First-principles data

Calculations on the reaction SiH3N(CH3)2* → N(CH3)2* + SiH3* on Si-terminated CoSi2(111) precovered with 2.7 Me-amd per nm² (1.49 nm² cell, Me-amd: N,N'-dimethylacetamidinate) with rev-vdW-DF2 (remark: this method missed its lab check on clean surfaces' barriers; an adsorbed state may be short-lived; the layer has a lower arrangement that the search missed; the layer rearranges into a higher form than its reference, and a lower one may exist; only an estimate, as no saddle converged) yield a forward activation barrier from the adsorbed reactant of 1.14 eV.